First-principles data

Within HSE06 on r²SCAN geometries, an O atom (bonded to 3 Ga; 2.48 Å from the defect) at interstitial H (charge -1; as H on metal; nearest metals Ga at 1.7 Å, Ga at 1.8 Å, Ga at 2.6 Å, Zn at 2.7 Å and In at 3.1 Å) in amorphous multicomponent oxide with In, Ga and Zn cations in a mole ratio of 1:4:1 (remark: such values missed their lab check; a learned potential made the glass; usually not the lowest form at this charge) is found to have an oxygen-17 quadrupolar coupling C_Q of 5.84 MHz.

An O atom (bonded to 4 In; 2.64 Å from the defect) at an O vacancy (charge 0; the missing O was bonded to 2 In, 1 Ga and 1 Zn; nearest metals Ga at 1.4 Å, In at 2.0 Å, In at 2.2 Å, Zn at 2.6 Å and Ga at 3.2 Å) in amorphous multicomponent oxide with In, Ga and Zn cations in a mole ratio of 3:1:1 was studied in LAK on r²SCAN geometries (remark: such values missed their lab check; a learned potential made the glass; it may ionize in a larger cell), where its oxygen-17 quadrupolar coupling C_Q equals -1.89 MHz.

Within HSE06 on r²SCAN geometries, an O atom (bonded to 2 Ga and 1 Zn; 3.45 Å from the defect) at an O vacancy holding one H (charge +1; as H on metal; the missing O was bonded to 3 Ga; nearest metals Ga at 1.8 Å, Ga at 1.9 Å, Ga at 2.8 Å, Ga at 3.5 Å and Ga at 3.7 Å) in amorphous Ga-Zn oxide (Ga:Zn = 2:1) (remark: such values missed their lab check; a learned potential made the glass; includes a lasting rearrangement of the glass) is found to have an oxygen-17 quadrupolar coupling C_Q of -5.48 MHz.

Within LAK on r²SCAN geometries, an O atom (bonded to 2 In and 1 Ga; 3.33 Å from the defect) at interstitial H (charge -1; as H on metal; nearest metals Zn at 1.6 Å, In at 1.9 Å, Ga at 2.8 Å, In at 2.9 Å and Ga at 3.0 Å) in amorphous multicomponent oxide with In, Ga and Zn cations in a mole ratio of 4:1:1 (remark: such values missed their lab check; a learned potential made the glass; usually not the lowest form at this charge; includes a lasting rearrangement of the glass) is found to have an oxygen-17 quadrupolar coupling C_Q of 2.15 MHz.

Within r2SCAN meta-GGA, an O atom (bonded to 3 In and 1 Zn; 2.79 Å from the defect) at an O vacancy (charge +2; the missing O was bonded to 4 In; nearest metals In at 2.1 Å, In at 2.3 Å, In at 2.5 Å, In at 2.6 Å and In at 3.3 Å) in non-crystalline In-Zn oxide of metal composition In:Zn = 2:1 (remark: such values missed their lab check; a learned potential made the glass) is found to have an oxygen-17 quadrupolar coupling C_Q of 2.95 MHz and an electric field gradient asymmetry parameter of 0.14.

Within LAK on r²SCAN geometries, an O atom (bonded to 3 In; 2.99 Å from the defect) at an O vacancy holding two H (charge 0; as two H on metals; the missing O was bonded to 3 In; nearest metals In at 1.9 Å, In at 2.1 Å, In at 2.3 Å, In at 3.1 Å and Ga at 3.4 Å) in amorphous multicomponent oxide with In, Ga and Zn cations in a mole ratio of 2:1:1 (remark: such values missed their lab check; a learned potential made the glass) is found to have an oxygen-17 quadrupolar coupling C_Q of 3.83 MHz.

An O atom (bonded to 1 In, 1 Ga and 1 Zn; 3.68 Å from the defect) at interstitial H (charge +1; as a hydroxyl; nearest metals Ga at 2.4 Å, In at 2.6 Å, Ga at 2.7 Å, Zn at 2.9 Å and Ga at 3.2 Å) in amorphous multicomponent oxide with In, Ga and Zn cations in a mole ratio of 1:3:2 was studied in LAK on r²SCAN geometries (remark: such values missed their lab check; a learned potential made the glass), where its oxygen-17 quadrupolar coupling C_Q equals 5.42 MHz.

An O atom (bonded to 3 Ga; 2.52 Å from the defect) at an O vacancy (charge +2; the missing O was bonded to 3 Ga; nearest metals Ga at 2.0 Å, Ga at 2.1 Å, Ga at 2.7 Å, Ga at 2.9 Å and Ga at 3.3 Å) in non-crystalline Ga-Zn oxide of metal composition Ga:Zn = 5:1 was studied in LAK on r²SCAN geometries (remark: such values missed their lab check; a learned potential made the glass; includes a lasting rearrangement of the glass), where its oxygen-17 quadrupolar coupling C_Q equals 4.94 MHz.

An O atom (bonded to 2 In and 2 Ga; 2.76 Å from the defect) at an O vacancy holding two H (charge 0; as two H on metals; the missing O was bonded to 2 In and 2 Ga; nearest metals Ga at 1.6 Å, Ga at 1.9 Å, In at 2.9 Å, In at 3.4 Å and In at 3.5 Å) in amorphous multicomponent oxide with In, Ga and Zn cations in a mole ratio of 3:2:1 was studied in LAK on r²SCAN geometries (remark: such values missed their lab check; a learned potential made the glass; includes a lasting rearrangement of the glass; the sign means little, as η is near 1), where its oxygen-17 quadrupolar coupling C_Q equals 2.79 MHz.

Within HSE06 on r²SCAN geometries, an O atom (bonded to 2 Ga and 2 Zn; 3.04 Å from the defect) at interstitial H (charge -1; as H on metal; nearest metals Ga at 1.6 Å, Zn at 2.1 Å, Ga at 2.9 Å, Zn at 3.0 Å and Zn at 3.3 Å) in non-crystalline Ga-Zn oxide of metal composition Ga:Zn = 1:1 (remark: such values missed their lab check; a learned potential made the glass; usually not the lowest form at this charge) is found to have an oxygen-17 quadrupolar coupling C_Q of 2.93 MHz.

An O atom (bonded to 2 Ga and 1 Zn; 2.87 Å from the defect) at interstitial H (charge +1; as a hydroxyl; nearest metals Ga at 2.3 Å, Zn at 2.3 Å, Zn at 2.7 Å, Ga at 2.8 Å and In at 3.0 Å) in reduced-density amorphous InGaZnO4 (ρ = 5.53 g cm⁻³) was studied in HSE06 on r²SCAN geometries (remark: such values missed their lab check; a learned potential made the glass), where its oxygen-17 quadrupolar coupling C_Q equals 5.57 MHz.

Within r2SCAN meta-GGA, an O atom (bonded to 3 Ga; 2.71 Å from the defect) at an O vacancy holding one H (charge +1; as H on metal; the missing O was bonded to 2 In and 2 Ga; nearest metals Ga at 1.9 Å, In at 2.1 Å, In at 2.3 Å, Ga at 2.5 Å and Ga at 3.7 Å) in non-crystalline In-Ga oxide of metal composition In:Ga = 1:2 (remark: such values missed their lab check; a learned potential made the glass; the structure isn't a minimum in HSE06) is found to have an oxygen-17 quadrupolar coupling C_Q of 4.96 MHz and an electric field gradient asymmetry parameter of 0.38.

Within r2SCAN meta-GGA, an O atom (bonded to 1 In and 2 Zn; to 2 In and 2 Zn without the defect; 2.75 Å from the defect) at an O vacancy (charge +2; the missing O was bonded to 1 In, 1 Ga and 1 Zn; nearest metals Ga at 1.9 Å, Zn at 2.1 Å, In at 3.0 Å, In at 3.1 Å and In at 3.4 Å) in amorphous multicomponent oxide with In, Ga and Zn cations in a mole ratio of 1:2:1 (remark: such values missed their lab check; a learned potential made the glass; the structure isn't a minimum in HSE06; includes a lasting rearrangement of the glass) is found to have an oxygen-17 quadrupolar coupling C_Q of 5.03 MHz and an electric field gradient asymmetry parameter of 0.14.

An O atom (bonded to 4 In at 2.10 to 2.38 Å) in non-crystalline In-Ga oxide of metal composition In:Ga = 3:1 (non-defective cell, melt-quench realization 5) was studied in r²SCAN with semicore states (remark: such values missed their lab check; a learned potential made the glass), where its oxygen-17 quadrupolar coupling C_Q equals -3.02 MHz.

An O atom (bonded to 4 In at 2.11 to 2.23 Å) in In2O3 in the amorphous phase (non-defective cell, melt-quench realization 5) was studied in r²SCAN with semicore states (remark: such values missed their lab check; a learned potential made the glass), where its oxygen-17 quadrupolar coupling C_Q equals -2.62 MHz.

Within LAK on r²SCAN geometries, an O atom (bonded to 1 In, 1 Ga and 2 Zn at 1.93 to 2.23 Å) in amorphous multicomponent oxide with In, Ga and Zn cations in a mole ratio of 5:1:3 (non-defective cell, melt-quench realization 5) (remark: such values missed their lab check; a learned potential made the glass) is found to have an oxygen-17 quadrupolar coupling C_Q of -2.91 MHz.

Within LAK on r²SCAN geometries, an O atom (bonded to 1 In and 2 Ga; 3.70 Å from the defect) at interstitial H (charge +1; as a hydroxyl; nearest metals Ga at 2.3 Å, Ga at 2.5 Å, In at 2.7 Å, In at 2.8 Å and Ga at 3.3 Å) in non-crystalline In-Ga oxide of metal composition In:Ga = 1:1 (remark: such values missed their lab check; a learned potential made the glass; includes a lasting rearrangement of the glass) is found to have an oxygen-17 quadrupolar coupling C_Q of 3.53 MHz.

Within LAK on r²SCAN geometries, an O atom (bonded to 3 In and 1 Zn at 2.00 to 2.21 Å) in amorphous multicomponent oxide with In, Ga and Zn cations in a mole ratio of 10:1:1 (non-defective cell, melt-quench realization 5) (remark: such values missed their lab check; a learned potential made the glass) is found to have an oxygen-17 quadrupolar coupling C_Q of -1.67 MHz.

An O atom (bonded to 2 In and 2 Ga at 1.95 to 2.31 Å) in non-crystalline In-Ga oxide of metal composition In:Ga = 2:1 (non-defective cell, melt-quench realization 5) was studied in LAK on r²SCAN geometries (remark: such values missed their lab check; a learned potential made the glass), where its oxygen-17 quadrupolar coupling C_Q equals 3.03 MHz.

An O atom (bonded to 2 In and 2 Zn; 3.39 Å from the defect) at interstitial H (charge +1; as a hydroxyl; nearest metals Zn at 2.4 Å, Zn at 2.5 Å, Zn at 2.5 Å, In at 2.6 Å and Zn at 2.6 Å) in non-crystalline In-Zn oxide of metal composition In:Zn = 1:2 was studied in HSE06 on r²SCAN geometries (remark: such values missed their lab check; a learned potential made the glass), where its oxygen-17 quadrupolar coupling C_Q equals 2.27 MHz.

An O atom (bonded to 1 Ga and 3 Zn; 3.20 Å from the defect) at an O vacancy with one H 3.6 Å away (charge -1; as H on metal; the missing O was bonded to 4 Zn; the metals nearest to the vacant site are Zn at 1.6 Å, In at 1.6 Å, Zn at 1.9 Å, Zn at 3.3 Å and Zn at 3.5 Å) in amorphous In-Ga-Zn oxide (In:Ga:Zn = 1:3:6) was studied in r2SCAN meta-GGA (remark: such values missed their lab check; a learned potential made the glass; metals trap two of the electrons, and in HSE06 such forms are almost never as stable as charge +1), where its oxygen-17 quadrupolar coupling C_Q equals 3.34 MHz and its electric field gradient asymmetry parameter equals 0.61.

Within HSE06 on r²SCAN geometries, an O atom (bonded to 4 Zn; 3.77 Å from the defect) at an O vacancy with one H 3.2 Å away (charge -1; as H on metal; the missing O was bonded to 4 Zn; the metals nearest to the vacant site are Zn at 1.5 Å, Zn at 1.6 Å, Zn at 2.0 Å, Zn at 2.7 Å and Zn at 3.2 Å) in non-crystalline In-Zn oxide of metal composition In:Zn = 1:3 (remark: such values missed their lab check; a learned potential made the glass; it may ionize in a larger cell; metals trap two of the electrons, and in HSE06 such forms are almost never as stable as charge +1) is found to have an oxygen-17 quadrupolar coupling C_Q of 2.59 MHz.

Within HSE06 on r²SCAN geometries, an O atom (bonded to 1 In and 2 Ga; 3.26 Å from the defect) at interstitial H (charge -1; as a hydroxyl; nearest metals Ga at 2.4 Å, In at 2.6 Å, Ga at 2.7 Å, Ga at 2.9 Å and Ga at 2.9 Å) in amorphous In-Ga oxide (In:Ga = 1:5) (remark: such values missed their lab check; a learned potential made the glass; metals trap two of the electrons, and in HSE06 such forms are almost never as stable as charge +1) is found to have an oxygen-17 quadrupolar coupling C_Q of 6.49 MHz.

An O atom (bonded to 1 In and 3 Zn; 3.00 Å from the defect) at an O vacancy holding one H (charge +1; as H on metal; the missing O was bonded to 4 Zn; nearest metals Zn at 1.9 Å, Zn at 1.9 Å, Zn at 1.9 Å, Zn at 2.2 Å and Ga at 3.4 Å) in amorphous In-Ga-Zn oxide (In:Ga:Zn = 5:1:6) was studied in LAK on r²SCAN geometries (remark: such values missed their lab check; a learned potential made the glass), where its oxygen-17 quadrupolar coupling C_Q equals 1.66 MHz.

Within r2SCAN meta-GGA, an O atom (bonded to 3 In; 2.41 Å from the defect) at interstitial H (charge -1; as a hydroxyl; nearest metals In at 2.6 Å, In at 3.0 Å, In at 3.0 Å, In at 3.3 Å and In at 3.3 Å) in non-crystalline In-Zn oxide of metal composition In:Zn = 5:1 (remark: such values missed their lab check; a learned potential made the glass; the structure isn't a minimum in HSE06; it may ionize in a larger cell; metals trap two of the electrons, and in HSE06 such forms are almost never as stable as charge +1; includes a lasting rearrangement of the glass) is found to have an oxygen-17 quadrupolar coupling C_Q of 3.73 MHz and an electric field gradient asymmetry parameter of 0.55.

Within r²SCAN with semicore states, an O atom (bonded to 2 Ga and 1 Zn at 1.83 to 2.07 Å) in amorphous Ga-Zn oxide (Ga:Zn = 1:5) (defect-free, quenched sample 7) (remark: such values missed their lab check; a learned potential made the glass) is found to have an oxygen-17 quadrupolar coupling C_Q of 5.49 MHz.

Within r²SCAN with semicore states, an O atom (bonded to 3 In at 2.12 to 2.16 Å) in amorphous multicomponent oxide with In, Ga and Zn cations in a mole ratio of 2:3:1 (non-defective cell, melt-quench realization 8) (remark: such values missed their lab check; a learned potential made the glass) is found to have an oxygen-17 quadrupolar coupling C_Q of 5.28 MHz.

Within HSE06 on r²SCAN geometries, an O atom (bonded to 3 In and 1 Zn; 2.98 Å from the defect) at an O vacancy holding two H (charge 0; as two H on metals; the missing O was bonded to 3 In; nearest metals In at 1.9 Å, In at 2.3 Å, In at 2.4 Å, Zn at 3.2 Å and Zn at 3.3 Å) in non-crystalline In-Zn oxide of metal composition In:Zn = 1:1 (remark: such values missed their lab check; a learned potential made the glass; includes a lasting rearrangement of the glass) is found to have an oxygen-17 quadrupolar coupling C_Q of -2.60 MHz.

An O atom (bonded to 2 Ga and 1 Zn; 3.10 Å from the defect) at interstitial H (charge +1; as a hydroxyl; nearest metals Zn at 2.4 Å, Zn at 2.5 Å, Zn at 2.6 Å, Ga at 2.9 Å and Zn at 3.2 Å) in amorphous In-Ga-Zn oxide (In:Ga:Zn = 2:1:3) was studied in HSE06 on r²SCAN geometries (remark: such values missed their lab check; a learned potential made the glass; includes a lasting rearrangement of the glass), where its oxygen-17 quadrupolar coupling C_Q equals 4.74 MHz.

An O atom (bonded to 3 Zn at 1.83 to 1.91 Å) in amorphous multicomponent oxide with In, Ga and Zn cations in a mole ratio of 1:1:2 (non-defective cell, melt-quench realization 7) was studied in r²SCAN with semicore states (remark: such values missed their lab check; a learned potential made the glass), where its oxygen-17 quadrupolar coupling C_Q equals 4.05 MHz.

Within HSE06 on r²SCAN geometries, an O atom (bonded to 2 In and 1 Zn; 3.10 Å from the defect) at an O vacancy (charge +2; the missing O was bonded to 1 In, 1 Ga and 1 Zn; nearest metals Zn at 2.7 Å, Zn at 2.7 Å, Ga at 2.8 Å, In at 3.1 Å and Ga at 3.6 Å) in amorphous multicomponent oxide with In, Ga and Zn cations in a mole ratio of 2:1:2 (remark: such values missed their lab check; a learned potential made the glass; includes a lasting rearrangement of the glass) is found to have an oxygen-17 quadrupolar coupling C_Q of 4.84 MHz.

An O atom (bonded to 4 Zn; 3.25 Å from the defect) at an O vacancy (charge +2; the missing O was bonded to 4 Zn; nearest metals Zn at 1.9 Å, Zn at 2.1 Å, Zn at 2.4 Å, Zn at 3.0 Å and Zn at 3.3 Å) in non-crystalline Ga-Zn oxide of metal composition Ga:Zn = 1:2 was studied in LAK on r²SCAN geometries (remark: such values missed their lab check; a learned potential made the glass), where its oxygen-17 quadrupolar coupling C_Q equals 2.33 MHz.